{"formula": "Hf2Sr2PbBaS8", "sg": "Amm2", "xc": "PET-OMat-S (machine-learned potential)", "remark": "doubtful: the cell and its end members may not have kept one structure", "energy of mixing from BaSrHfS4 and PbSrHfS4 in the Cmmm structure [meV/atom]": -2.773}